Relaxed structures from a DFT study of Si on O's site in MgZnO2 (Pmc21)

They can include metastable forms and reference structures, such as a clean host or a free molecule. Learned potentials proposed many of the starting structures, and made any amorphous part.

A periodic cell (Mg16O31SiZn16, charge -2), relaxed in r2SCAN with forces of up to 0.35 eV/Å left:
64
Lattice="-6.5291 5.614 5.1527 -6.5291 5.614 -5.1527 -6.5291 -5.614 5.1527" pbc="T T T"
Mg -6.53 4.259 -2.848
Mg -9.735 4.702 -2.562
O -8.202 3.563 -2.063
O -4.858 3.563 -2.063
O -9.931 6.581 -2.036
Mg -6.53 0.947 -0.087
Zn -8.012 3.841 -0.085
Zn -5.048 3.841 -0.086
Mg -9.685 6.615 -0.082
Mg -9.735 0.951 0.012
Mg -3.325 0.951 0.011
Zn -11.387 3.854 -0.007
Zn -11.284 9.289 -0.018
Mg -13.059 0.975 0.247
O -13.059 10.161 0.315
O -11.33 1.956 0.438
O -8.111 1.906 0.507
O -4.949 1.906 0.506
O -9.702 4.745 0.525
O -13.059 4.713 0.604
O -11.395 7.412 0.555
O -6.53 4.617 0.964
Mg -6.53 -0.907 2.529
Zn -14.793 1.92 2.488
Zn -11.328 1.922 2.489
Zn -8.098 1.909 2.48
Zn -4.963 1.91 2.48
Mg -9.718 4.688 2.487
Zn -14.743 7.314 2.536
Zn -11.376 7.314 2.536
Mg -9.854 -0.913 2.59
Mg -13.06 4.547 2.568
Mg -6.53 4.645 2.946
O -9.659 0.967 3.116
O -14.793 3.853 3.127
O -11.326 3.855 3.128
O -13.06 6.449 3.111
O -8.167 -1.735 3.177
O -4.893 -1.735 3.178
O -6.53 0.944 3.156
O -8.212 3.721 3.186
O -4.848 3.722 3.186
O -16.351 6.471 3.225
O -9.768 6.472 3.224
Si -13.059 0.81 3.314
Zn -8.202 -1.76 5.145
Mg -9.905 1.001 5.07
Mg -6.53 0.952 5.116
Zn -14.668 3.694 5.105
Zn -11.448 3.695 5.106
Zn -8.305 3.675 5.136
O -8.259 -3.658 5.591
O -9.887 -0.869 5.677
O -8.195 1.797 5.708
O -13.058 4.71 5.711
Mg -13.058 0.969 5.781
O -16.289 4.704 5.777
O -9.827 4.705 5.778
O -14.769 1.952 5.993
O -11.347 1.953 5.993
Mg -9.87 -0.926 7.639
Zn -14.74 1.967 7.966
Zn -11.378 1.967 7.967
O -13.059 0.981 8.404

A periodic cell (Mg16O31SiZn16), relaxed in r2SCAN with forces of up to 0.20 eV/Å left:
64
Lattice="-6.5291 5.614 5.1527 -6.5291 5.614 -5.1527 -6.5291 -5.614 5.1527" pbc="T T T"
Mg -6.447 4.396 -2.64
Mg -9.767 4.665 -2.577
O -8.162 3.668 -2.052
O -9.79 6.551 -2.051
O -4.806 3.562 -2.032
Mg -6.5 0.938 -0.054
Zn -8.056 3.792 -0.063
Zn -5.008 3.776 -0.052
Mg -9.75 6.606 -0.079
Mg -9.679 0.901 -0.043
Zn -11.406 3.936 0.011
Mg -3.293 0.918 0.112
Mg -13.087 0.967 0.074
Zn -11.341 9.293 0.067
O -11.35 1.928 0.219
O -8.108 1.882 0.501
O -9.709 4.741 0.549
O -13.07 10.271 0.529
O -4.916 1.877 0.571
O -13.086 4.714 0.591
O -11.442 7.401 0.569
O -6.541 4.543 0.937
Zn -11.271 1.941 2.239
Mg -6.545 -0.909 2.526
Zn -8.052 1.914 2.48
Zn -4.883 1.875 2.542
Mg -9.7 4.689 2.525
Zn -14.702 7.397 2.528
Mg -9.828 -0.903 2.589
Mg -13.07 4.613 2.551
Zn -11.396 7.319 2.552
Zn -14.622 1.969 2.687
Mg -6.506 4.527 2.884
O -9.65 0.992 3.029
O -11.342 3.832 3.013
O -4.914 -1.771 3.145
O -16.358 6.52 3.128
O -13.074 6.487 3.14
O -8.161 -1.744 3.23
O -6.493 0.938 3.159
O -8.191 3.717 3.24
O -14.78 3.905 3.151
O -4.827 3.707 3.257
O -9.792 6.46 3.305
Si -12.743 1.019 3.64
Mg -9.898 0.964 4.976
Zn -11.477 3.733 4.984
Mg -6.584 0.959 5.118
O -11.793 1.706 5.114
Zn -14.702 3.708 5.119
Zn -8.219 -1.821 5.208
Zn -8.245 3.692 5.196
O -9.89 -0.87 5.681
O -8.265 1.803 5.705
O -13.056 4.67 5.706
O -8.186 -3.728 5.76
O -9.879 4.613 5.768
O -16.309 4.701 5.781
O -14.847 1.951 5.992
Mg -13.248 0.867 6.141
Mg -9.871 -0.929 7.641
Zn -14.91 2.03 7.955
O -13.097 0.934 8.231
Zn -11.413 1.953 8.306

A periodic cell (Mg16O31SiZn16, atomic moments summing to 1.1 μB), relaxed in r2SCAN with forces of up to 0.21 eV/Å left:
64
Lattice="-6.5291 5.614 5.1527 -6.5291 5.614 -5.1527 -6.5291 -5.614 5.1527" pbc="T T T"
Mg -6.529 4.159 -2.838
Mg -9.752 4.697 -2.574
O -8.207 3.613 -2.042
O -4.851 3.61 -2.044
O -9.777 6.593 -2.044
Mg -6.53 0.962 -0.055
Zn -8.071 3.777 -0.05
Zn -4.991 3.779 -0.052
Mg -9.723 6.606 -0.068
Mg -9.761 0.941 -0.007
Mg -3.298 0.944 -0.006
Zn -11.408 3.842 -0.025
Zn -11.303 9.309 -0.024
O -11.392 1.918 0.426
O -13.058 10.238 0.388
O -8.147 1.869 0.536
O -4.913 1.871 0.536
O -9.733 4.731 0.528
O -13.058 4.716 0.6
O -11.406 7.438 0.56
O -6.531 4.541 0.896
Zn -14.731 2.017 2.409
Zn -11.374 2.021 2.406
Mg -6.529 -0.909 2.516
Zn -8.151 1.863 2.507
Zn -4.906 1.863 2.507
Mg -9.735 4.677 2.494
Zn -14.745 7.349 2.541
Zn -11.372 7.347 2.54
Mg -9.834 -0.919 2.579
Mg -13.059 4.644 2.566
Mg -6.53 4.546 2.851
O -6.529 0.945 3.149
O -9.808 0.978 3.108
O -14.75 3.848 3.127
O -11.367 3.848 3.128
O -13.058 6.522 3.132
O -8.161 -1.755 3.156
O -4.896 -1.754 3.157
O -8.224 3.696 3.184
O -4.835 3.697 3.184
O -16.353 6.483 3.197
O -9.763 6.483 3.197
Si -13.055 0.802 3.41
Mg -6.529 -4.642 5.132
Zn -8.181 -1.773 5.128
Mg -9.865 0.992 5.085
Mg -6.529 0.959 5.114
Zn -14.679 3.735 5.117
Zn -11.437 3.737 5.118
Zn -8.284 3.695 5.129
O -8.195 -3.695 5.579
O -9.856 -0.884 5.679
O -8.182 1.824 5.713
O -13.058 4.71 5.703
O -16.303 4.705 5.772
O -9.813 4.707 5.772
O -14.727 1.924 5.875
O -11.388 1.925 5.876
Mg -13.057 0.892 5.992
Mg -9.853 -0.937 7.646
Zn -14.783 1.983 7.868
Zn -11.334 1.983 7.868
O -13.058 0.936 8.209

A periodic cell (Mg16O31SiZn16, charge +2), relaxed in r2SCAN with forces of up to 0.17 eV/Å left:
64
Lattice="-6.5291 5.614 5.1527 -6.5291 5.614 -5.1527 -6.5291 -5.614 5.1527" pbc="T T T"
Mg -6.487 4.579 -2.641
Mg -9.761 4.71 -2.54
O -4.889 3.711 -1.994
O -8.13 3.808 -1.986
O -9.723 6.571 -1.936
Mg -9.568 0.873 -0.277
Mg -6.499 0.977 0.024
Zn -4.964 3.723 -0.013
Zn -11.465 3.797 0.024
Zn -8.204 3.771 0.006
Mg -9.846 6.563 0.033
Zn -11.416 9.357 0.015
Mg -3.256 0.959 0.116
O -11.317 1.789 0.096
O -8.141 1.883 0.534
O -4.887 1.869 0.633
O -13.083 4.707 0.628
O -6.567 4.674 0.646
O -11.463 7.49 0.62
O -13.086 10.338 0.561
O -9.846 4.685 0.653
Zn -11.003 0.994 1.914
Zn -8.055 1.862 2.517
Zn -14.657 7.558 2.501
Mg -6.573 -0.929 2.627
Zn -4.836 1.874 2.614
Mg -9.924 4.548 2.62
Mg -6.59 4.514 2.624
Mg -13.227 4.736 2.581
Zn -11.46 7.432 2.594
Mg -9.688 -1.14 2.672
Zn -14.614 1.957 2.796
O -16.314 6.559 2.939
O -4.895 -1.792 3.123
O -9.48 0.733 3.127
O -6.453 0.934 3.185
O -11.677 3.614 3.206
O -8.256 3.713 3.171
O -4.923 3.756 3.2
O -14.868 3.927 3.227
O -13.107 6.562 3.211
O -8.077 -1.986 3.278
O -9.904 6.406 3.297
Si -12.305 2.024 3.447
Mg -9.781 0.925 5.041
O -11.652 1.814 5.044
Mg -6.586 -4.668 5.054
Mg -6.55 0.97 5.138
Zn -8.186 3.732 5.141
Zn -14.777 3.749 5.178
Zn -8.186 -1.9 5.251
Zn -11.471 3.879 5.337
O -9.854 -0.928 5.664
O -8.197 1.868 5.699
O -13.138 4.703 5.798
O -9.81 4.668 5.793
O -8.121 -3.777 5.857
O -14.853 1.931 5.902
O -16.411 4.807 5.858
Mg -13.185 0.972 5.956
Mg -9.918 -0.94 7.603
Zn -14.91 1.822 7.873
O -13.088 0.893 8.087
Zn -11.41 1.926 8.214

A periodic cell (Mg16O31SiZn16, charge +4), relaxed in r2SCAN:
64
Lattice="-6.5291 5.614 5.1527 -6.5291 5.614 -5.1527 -6.5291 -5.614 5.1527" pbc="T T T"
Mg -9.729 4.738 -2.544
O -7.82 4.043 -2.152
O -5.238 4.041 -2.152
O -9.76 6.597 -1.935
Si -6.528 5.041 -1.662
Zn -11.139 9.423 -0.25
Mg -6.529 0.97 0.033
Zn -11.464 3.766 0.044
O -6.528 4.844 0.032
Mg -9.85 6.68 0.032
O -13.058 10.249 0.006
Mg -9.822 0.988 0.086
Mg -3.237 0.988 0.085
Zn -8.274 3.779 0.287
Zn -4.785 3.778 0.292
O -8.16 1.916 0.536
O -4.899 1.916 0.537
O -11.471 1.877 0.638
O -13.058 4.752 0.646
O -9.842 4.8 0.59
O -11.551 7.69 0.719
Mg -13.058 8.963 1.464
Zn -8.18 1.814 2.543
Zn -4.879 1.814 2.544
Mg -9.891 4.687 2.55
Mg -9.858 -0.877 2.609
Mg -6.529 -0.94 2.618
Zn -11.495 1.85 2.624
Zn -14.628 1.855 2.621
Mg -16.225 4.689 2.55
Mg -13.058 4.668 2.607
Zn -14.756 7.381 2.72
Zn -11.359 7.381 2.721
O -8.238 3.747 2.958
O -4.821 3.748 2.957
Mg -6.529 4.627 3.119
O -8.223 -1.782 3.224
O -4.834 -1.782 3.225
O -9.827 0.983 3.217
O -6.529 0.963 3.181
O -14.656 3.725 3.194
O -11.46 3.723 3.194
O -13.058 6.601 3.193
O -16.338 6.53 3.266
O -9.778 6.529 3.266
Zn -8.448 3.809 4.903
Mg -6.529 -4.605 5.079
Mg -6.529 0.947 5.129
Zn -8.124 -1.847 5.197
Mg -9.738 1.067 5.184
Zn -14.645 3.787 5.183
Zn -11.472 3.787 5.182
O -9.745 -0.813 5.743
O -8.116 -3.737 5.789
O -14.768 1.934 5.819
O -11.349 1.934 5.819
O -16.288 4.737 5.799
O -13.058 4.739 5.805
O -9.829 4.737 5.799
Mg -13.059 1.081 5.948
O -8.035 2.075 5.871
Zn -14.799 1.996 7.808
Zn -11.317 1.996 7.808
O -13.058 0.971 8.086

A periodic cell (Mg16O31SiZn16, charge -1, atomic moments summing to 0.5 μB), relaxed in r2SCAN with forces of up to 0.44 eV/Å left:
64
Lattice="-6.5291 5.614 5.1527 -6.5291 5.614 -5.1527 -6.5291 -5.614 5.1527" pbc="T T T"
Mg -6.512 4.227 -2.799
Mg -9.749 4.706 -2.565
O -8.199 3.6 -2.055
O -4.837 3.587 -2.051
O -9.91 6.587 -2.046
Mg -6.525 0.957 -0.074
Zn -8.051 3.819 -0.068
Zn -5.001 3.82 -0.069
Mg -9.709 6.615 -0.087
Mg -3.31 0.949 0.016
Mg -9.741 0.955 -0.004
Zn -11.392 3.849 -0.016
Zn -11.305 9.316 0.001
Mg -13.057 1.001 0.063
O -11.357 1.938 0.42
O -13.055 10.245 0.409
O -8.122 1.898 0.51
O -4.931 1.9 0.515
O -9.719 4.746 0.536
O -13.053 4.717 0.6
O -11.403 7.437 0.561
O -6.526 4.57 0.924
Zn -11.34 1.918 2.447
Mg -6.526 -0.906 2.525
Zn -14.778 1.946 2.488
Zn -8.103 1.903 2.485
Zn -4.957 1.906 2.489
Mg -9.729 4.674 2.502
Zn -14.73 7.34 2.537
Zn -11.372 7.33 2.537
Mg -9.831 -0.903 2.591
Mg -13.056 4.584 2.563
Mg -6.528 4.596 2.878
O -9.678 0.977 3.111
O -11.346 3.828 3.121
O -14.775 3.855 3.129
O -13.054 6.48 3.12
O -4.893 -1.751 3.165
O -8.157 -1.746 3.176
O -6.529 0.944 3.154
O -8.205 3.722 3.203
O -4.847 3.727 3.204
O -16.346 6.49 3.202
O -9.77 6.471 3.221
Si -13.063 0.858 3.376
Zn -8.184 -1.772 5.148
Mg -9.874 1.002 5.067
Mg -6.527 0.957 5.114
Zn -14.68 3.729 5.109
Zn -11.436 3.723 5.101
Zn -8.272 3.697 5.154
O -8.224 -3.68 5.6
O -9.86 -0.869 5.686
O -8.181 1.819 5.714
O -13.055 4.711 5.706
O -16.296 4.717 5.779
O -9.818 4.704 5.777
Mg -13.074 0.923 5.942
O -11.381 1.935 5.909
O -14.758 1.95 5.932
Mg -9.86 -0.925 7.649
Zn -14.793 1.987 7.911
Zn -11.343 1.982 7.894
O -13.064 0.962 8.255

A periodic cell (Mg16O31SiZn16, charge +1, atomic moments summing to 0.5 μB), relaxed in r2SCAN:
64
Lattice="-6.5291 5.614 5.1527 -6.5291 5.614 -5.1527 -6.5291 -5.614 5.1527" pbc="T T T"
Mg -6.528 4.059 -3.06
Mg -9.789 4.697 -2.569
O -8.193 3.62 -2.134
O -4.865 3.619 -2.134
O -9.975 6.557 -1.996
Zn -8.161 3.81 -0.163
Zn -4.897 3.809 -0.164
O -6.529 5.14 -0.162
Zn -11.2 9.296 -0.051
Mg -6.529 0.961 -0.037
Mg -13.058 1.064 0.048
Mg -9.774 6.605 -0.042
Mg -9.748 0.988 0.07
Mg -3.309 0.987 0.071
Zn -11.409 3.805 0.063
O -13.058 10.277 0.219
O -8.105 1.977 0.515
O -4.952 1.976 0.514
O -11.396 1.903 0.606
O -13.059 4.716 0.627
O -9.725 4.74 0.563
O -11.44 7.479 0.591
Zn -8.078 1.911 2.497
Zn -4.98 1.911 2.497
Mg -9.783 4.648 2.525
Mg -9.799 -0.916 2.583
Mg -6.529 -0.931 2.588
Zn -14.795 1.792 2.646
Zn -11.321 1.792 2.644
Mg -13.059 4.57 2.584
Zn -14.718 7.319 2.57
Zn -11.398 7.319 2.57
O -14.734 3.728 3.144
O -11.383 3.727 3.144
O -8.187 3.756 3.132
O -4.872 3.757 3.132
O -8.166 -1.79 3.238
O -4.892 -1.79 3.238
O -9.612 0.943 3.157
O -6.528 0.936 3.162
O -13.058 6.456 3.158
Mg -6.53 4.656 3.323
O -16.314 6.457 3.267
O -9.803 6.455 3.267
Si -13.056 0.561 3.534
Mg -6.529 0.949 5.119
Mg -9.814 0.991 5.111
Zn -14.665 3.748 5.126
Zn -11.453 3.747 5.126
Zn -8.388 3.682 5.102
Zn -8.179 -1.81 5.215
O -9.862 -0.874 5.716
O -8.148 1.865 5.744
O -8.191 -3.712 5.759
O -16.273 4.732 5.777
O -13.058 4.713 5.759
O -9.845 4.731 5.777
O -14.789 1.952 5.92
O -11.329 1.951 5.92
Mg -13.059 1.128 6.148
Mg -9.805 -0.965 7.678
Zn -14.886 1.99 7.905
Zn -11.233 1.99 7.905
O -13.059 0.983 8.199

A periodic cell (Mg16O31SiZn16, charge +3, atomic moments summing to 0.6 μB), relaxed in r2SCAN with forces of up to 0.39 eV/Å left:
64
Lattice="-6.5291 5.614 5.1527 -6.5291 5.614 -5.1527 -6.5291 -5.614 5.1527" pbc="T T T"
O -6.633 5.155 -4.44
Mg -9.809 4.763 -2.551
Mg -6.523 4.621 -2.377
O -4.885 3.69 -2.02
O -8.217 3.759 -2.035
O -9.716 6.608 -1.849
Mg -3.269 0.968 -0.068
Zn -8.243 3.708 -0.072
Zn -4.823 3.745 -0.041
Zn -11.534 3.754 0.013
Zn -11.063 9.024 0.034
Mg -6.514 1.022 0.066
Mg -9.762 6.441 0.141
Mg -13.095 6.558 0.062
Mg -9.799 1.094 0.304
O -11.82 1.708 0.441
O -6.552 4.631 0.374
O -9.854 4.547 0.646
O -8.128 1.92 0.703
O -4.836 1.911 0.667
O -13.115 4.686 0.663
O -11.429 7.337 0.654
Si -13.348 1.203 0.969
Mg -6.646 4.41 2.317
Mg -9.829 -0.957 2.58
Mg -6.542 -0.889 2.607
Zn -4.835 1.868 2.641
Mg -9.845 4.563 2.622
Mg -16.303 4.687 2.601
Mg -13.103 4.66 2.64
Zn -11.475 7.403 2.643
Zn -14.768 7.462 2.646
Zn -8.157 1.866 2.693
Zn -14.511 1.867 2.989
O -8.177 -1.825 3.115
O -9.857 0.939 3.12
O -9.823 6.468 3.123
O -4.904 -1.784 3.198
O -6.49 0.979 3.244
Zn -11.678 1.757 3.205
O -11.497 3.694 3.199
O -13.141 6.539 3.246
O -8.177 3.746 3.264
O -14.736 3.769 3.266
O -4.979 3.919 3.32
O -16.53 6.529 3.414
Zn -8.173 -1.794 5.089
Mg -9.742 0.971 5.121
O -8.012 -3.798 5.189
Zn -8.207 3.802 5.232
Zn -11.439 3.885 5.178
Zn -14.665 3.816 5.257
Mg -13.024 0.966 5.725
O -14.724 1.904 5.744
O -11.341 1.951 5.651
O -9.779 -0.884 5.789
O -8.167 1.913 5.808
O -16.421 4.774 5.757
O -13.063 4.77 5.807
O -9.803 4.776 5.797
Zn -11.306 2.075 7.607
O -12.95 0.788 7.811
Zn -14.687 1.853 7.863
Mg -11.898 0.155 9.349

A periodic cell (Mg16O31SiZn16, charge +6), relaxed in r2SCAN with forces of up to 0.26 eV/Å left:
64
Lattice="-6.5291 5.614 5.1527 -6.5291 5.614 -5.1527 -6.5291 -5.614 5.1527" pbc="T T T"
Mg -9.596 4.791 -2.534
O -5.125 3.568 -2.085
O -7.536 4.417 -2.148
O -9.746 6.62 -1.894
Si -6.062 4.785 -1.498
Zn -11.135 9.391 -0.263
Mg -6.48 0.956 -0.053
Mg -9.793 1.019 0.049
Mg -3.216 0.959 0.032
Zn -11.419 3.836 -0.018
Mg -13.053 6.541 0.017
O -13.01 10.242 -0.003
Zn -8.199 3.85 0.116
O -6.355 4.766 0.139
Mg -9.805 6.687 0.054
O -8.11 1.965 0.453
O -9.767 4.791 0.549
O -4.875 1.817 0.62
O -11.438 1.923 0.581
Zn -4.656 3.67 0.662
O -13.023 4.724 0.658
O -11.533 7.66 0.659
Mg -13.043 8.969 1.487
Zn -7.746 2.014 2.329
Zn -14.944 2.093 2.484
Zn -11.556 2.074 2.469
Mg -9.806 4.679 2.5
Mg -9.988 -1.047 2.569
Mg -6.525 -0.95 2.589
Zn -4.885 1.697 2.609
Mg -13.019 4.647 2.609
Mg -16.22 4.752 2.628
Zn -14.726 7.187 2.636
Zn -11.307 7.261 2.645
O -4.809 3.719 2.892
O -8.19 3.721 2.982
Mg -6.494 4.677 3.119
O -13.037 6.552 3.138
O -8.264 -1.718 3.195
O -4.772 -1.679 3.192
O -6.561 0.915 3.234
O -14.647 3.802 3.236
O -11.381 3.774 3.221
O -9.709 6.483 3.232
O -16.361 6.586 3.251
O -11.539 0.4 3.363
Zn -8.404 3.825 4.917
Mg -6.514 -4.598 5.068
Zn -8.088 -1.804 5.151
Zn -14.632 3.795 5.232
Zn -11.429 3.849 5.235
Mg -9.815 1.085 5.372
O -8.111 -3.707 5.757
O -9.683 -0.783 5.798
O -14.722 1.94 5.821
O -9.758 4.743 5.825
O -16.311 4.775 5.796
O -13.051 4.768 5.789
O -11.366 2.017 5.876
O -8.052 2.065 5.877
Mg -13.02 1.076 5.971
Zn -14.781 2.024 7.807
Zn -11.339 2.092 7.851
O -13.039 1.014 8.109

A periodic cell (Mg16O31SiZn16, charge +5, atomic moments summing to 0.5 μB), relaxed in r2SCAN with forces of up to 0.30 eV/Å left:
64
Lattice="-6.5291 5.614 5.1527 -6.5291 5.614 -5.1527 -6.5291 -5.614 5.1527" pbc="T T T"
Mg -9.657 4.728 -2.551
O -7.744 3.99 -2.18
O -5.165 3.995 -2.177
O -9.725 6.577 -1.914
Si -6.459 4.796 -1.539
Zn -11.094 9.397 -0.333
Mg -9.776 0.99 0.022
Mg -6.463 0.962 0.036
Zn -11.399 3.773 0.021
Mg -12.983 6.545 0.013
Mg -9.796 6.676 0.05
Mg -3.158 0.996 0.072
O -6.471 4.681 0.122
O -8.119 1.86 0.58
O -4.832 1.872 0.57
Zn -8.252 3.746 0.571
Zn -4.686 3.744 0.57
O -9.809 4.807 0.627
O -11.397 1.869 0.652
O -12.994 4.732 0.658
O -11.48 7.702 0.704
Mg -12.972 8.976 1.4
Mg -9.811 -1.023 2.537
Mg -6.47 -0.953 2.626
Zn -4.841 1.749 2.567
Zn -8.103 1.77 2.564
Zn -14.679 1.929 2.616
Zn -11.488 1.961 2.574
Mg -16.13 4.747 2.556
Mg -12.998 4.7 2.616
Mg -9.853 4.745 2.586
Zn -11.294 7.409 2.736
O -4.755 3.758 2.847
Zn -14.658 7.488 2.795
O -8.178 3.734 2.88
Mg -6.465 4.678 3.04
O -8.171 -1.783 3.206
O -4.768 -1.782 3.21
O -6.499 0.943 3.222
O -14.597 3.776 3.209
O -11.393 3.753 3.224
O -16.27 6.598 3.196
O -12.986 6.622 3.2
O -9.695 6.577 3.256
O -12.965 0.799 3.362
Zn -8.356 3.815 4.864
Mg -6.472 -4.608 5.073
O -6.458 4.622 5.088
Zn -8.049 -1.859 5.176
Zn -14.586 3.813 5.188
Zn -11.399 3.828 5.213
Mg -9.61 1.118 5.414
Mg -13 1.14 5.511
O -9.659 -0.783 5.719
O -8.048 -3.73 5.805
O -11.285 1.946 5.764
O -14.708 1.95 5.786
O -16.271 4.743 5.754
O -12.999 4.742 5.819
O -9.729 4.735 5.779
O -7.939 2.1 5.879
Zn -14.659 1.971 7.758
Zn -11.337 1.998 7.76
O -12.987 1.002 8.152

A periodic cell (Mg16O31SiZn16, charge -2), relaxed in r2SCAN with forces of up to 0.26 eV/Å left:
64
Lattice="-6.5291 5.614 5.1527 -6.5291 5.614 -5.1527 -6.5291 -5.614 5.1527" pbc="T T T"
Mg -9.74 4.721 -2.588
Mg -6.518 4.727 -2.577
O -4.892 3.757 -2.056
O -8.141 3.772 -1.991
O -9.755 6.602 -2.023
Mg -9.485 0.776 -0.196
Zn -4.892 3.737 -0.068
Zn -11.419 4.022 -0.1
Mg -9.759 6.712 -0.072
Mg -6.434 0.927 -0.046
Mg -3.356 0.926 -0.045
Zn -8.238 3.718 0
Zn -11.423 9.504 0.014
O -8.012 1.829 0.542
O -11.422 7.559 0.518
Si -11.428 1.921 0.572
O -4.895 1.875 0.576
O -6.526 4.585 0.59
O -13.126 4.9 0.567
O -9.715 4.901 0.567
O -13.175 10.211 0.591
Zn -14.539 1.816 2.506
Zn -8.309 1.819 2.506
Mg -6.56 4.527 2.524
Mg -12.989 4.626 2.517
Mg -9.857 4.627 2.516
Zn -11.422 7.493 2.494
Mg -9.797 -0.886 2.575
Mg -6.575 -0.893 2.567
Zn -4.895 1.863 2.554
Zn -14.597 7.526 2.557
Zn -11.424 1.857 2.816
O -4.893 -1.691 3.035
O -16.156 6.41 2.99
O -6.564 0.989 3.129
O -14.618 3.707 3.11
O -8.228 3.709 3.109
O -8.175 -1.841 3.162
O -4.893 3.745 3.171
O -13.004 6.516 3.153
O -9.841 6.516 3.154
O -13.097 0.871 3.441
O -9.749 0.873 3.44
O -11.423 3.819 3.382
Mg -6.836 -4.841 4.955
Mg -6.556 1.097 5.08
Zn -14.579 3.701 5.087
Zn -8.266 3.698 5.086
Zn -8.075 -1.897 5.154
Zn -11.423 3.677 5.347
Mg -13.05 0.904 5.408
Mg -9.796 0.902 5.407
O -8.306 -3.786 5.694
O -9.787 -1.03 5.744
O -16.201 4.599 5.742
O -14.68 1.901 5.757
O -8.165 1.898 5.755
O -13.062 4.722 5.769
O -9.782 4.721 5.767
O -11.422 1.83 5.98
Mg -9.756 -1.086 7.678
Zn -14.778 1.914 7.711
O -13.221 0.795 8.14
Zn -11.424 1.86 8.168

A periodic cell (Mg16O31SiZn16), relaxed in r2SCAN with forces of up to 0.34 eV/Å left:
64
Lattice="-6.5291 5.614 5.1527 -6.5291 5.614 -5.1527 -6.5291 -5.614 5.1527" pbc="T T T"
Mg -6.501 4.686 -2.535
O -4.882 3.728 -1.989
O -8.173 3.75 -1.973
O -9.78 6.573 -1.972
Zn -10.466 3.765 -0.544
Mg -3.45 0.915 -0.095
Mg -6.573 0.948 -0.03
Zn -7.949 3.723 0.031
Zn -4.805 3.707 -0.003
Mg -9.732 6.688 -0.023
Zn -11.456 9.35 0.013
Mg -9.828 1.047 0.073
Mg -13.017 6.383 0.075
Si -12.115 2.745 0.507
O -4.988 1.844 0.608
O -8.146 1.86 0.626
O -6.387 4.684 0.586
O -9.447 4.896 0.623
O -11.441 7.442 0.565
O -13.102 10.262 0.633
O -12.925 4.383 0.724
Mg -3.074 -0.787 2.342
Mg -6.499 -0.959 2.549
Mg -6.503 4.569 2.522
Zn -11.461 7.479 2.538
Mg -9.804 -0.935 2.594
Zn -8.166 1.789 2.629
Zn -4.922 1.83 2.607
Zn -14.642 1.891 2.593
Zn -11.451 1.918 2.589
Mg -9.754 4.633 2.573
Mg -16.334 4.669 2.61
Zn -14.756 7.468 2.594
Mg -13.009 4.607 2.732
O -4.717 -1.687 2.802
O -8.118 3.681 3.142
O -13.09 6.524 3.148
O -9.831 6.545 3.124
O -8.153 -1.833 3.172
O -9.836 0.916 3.233
O -4.886 3.72 3.187
O -14.702 3.777 3.184
O -13.097 0.9 3.304
O -6.534 0.858 3.262
O -11.362 3.811 3.342
O -16.378 6.541 3.255
Mg -6.969 -4.841 4.988
Zn -8.213 -1.991 5.141
Zn -8.115 3.575 5.109
Mg -9.829 0.931 5.201
Zn -14.73 3.845 5.161
Mg -13.06 0.978 5.259
Zn -11.392 3.716 5.302
O -9.671 4.688 5.59
O -14.673 1.993 5.738
O -13.075 4.726 5.738
O -8.446 -3.826 5.786
O -9.74 -0.939 5.787
O -8.129 1.729 5.769
O -16.392 4.773 5.778
O -11.416 1.84 5.858
Zn -14.747 1.903 7.689
Zn -11.53 1.917 7.88
O -13.182 0.811 8.199

A periodic cell (Mg16O31SiZn16, atomic moments summing to 1 μB), relaxed in r2SCAN:
64
Lattice="-6.5291 5.614 5.1527 -6.5291 5.614 -5.1527 -6.5291 -5.614 5.1527" pbc="T T T"
Mg -6.527 4.694 -2.572
O -8.159 3.764 -1.996
O -4.894 3.763 -2.035
O -9.773 6.572 -2.011
Mg -9.474 0.738 -0.212
Zn -11.429 3.991 -0.181
Zn -4.895 3.745 -0.055
Mg -9.779 6.661 -0.053
Mg -6.466 0.977 -0.013
Mg -3.319 0.978 -0.014
Zn -8.208 3.747 -0.013
Zn -11.423 9.411 0.03
O -8.106 1.851 0.564
O -4.893 1.888 0.594
O -6.53 4.609 0.604
O -13.092 4.827 0.565
O -9.76 4.823 0.565
O -11.423 7.507 0.561
O -13.126 10.243 0.599
Si -11.416 1.958 0.797
Mg -6.574 -0.902 2.534
Mg -3.214 -0.902 2.536
Mg -6.532 4.553 2.538
Mg -13.02 4.658 2.534
Mg -9.827 4.658 2.534
Zn -11.423 7.491 2.537
Mg -9.79 -0.921 2.582
Zn -14.614 1.847 2.555
Zn -8.232 1.847 2.554
Zn -4.894 1.871 2.572
Zn -14.616 7.519 2.564
O -4.894 -1.759 2.99
O -16.272 6.47 3.021
O -6.543 0.958 3.141
Zn -11.418 1.771 3.079
O -14.646 3.743 3.126
O -8.201 3.742 3.125
O -8.157 -1.852 3.156
O -4.895 3.746 3.195
O -13.033 6.524 3.183
O -9.812 6.524 3.181
O -11.424 3.771 3.259
O -13.142 0.861 3.397
O -9.698 0.858 3.402
Mg -6.836 -4.868 4.942
Zn -8.113 -1.867 5.139
Mg -6.539 1.05 5.099
Zn -14.616 3.697 5.104
Zn -8.23 3.702 5.104
Zn -11.423 3.768 5.252
Mg -13.088 0.897 5.351
Mg -9.756 0.898 5.356
O -8.209 -3.762 5.718
O -13.074 4.736 5.732
O -9.774 4.737 5.733
O -9.789 -1.004 5.758
O -14.699 1.881 5.761
O -11.422 1.852 5.769
O -8.146 1.886 5.763
O -16.248 4.624 5.753
Mg -9.786 -1.062 7.691
Zn -14.757 1.903 7.715
Zn -11.423 1.898 7.83
O -13.102 0.856 8.174
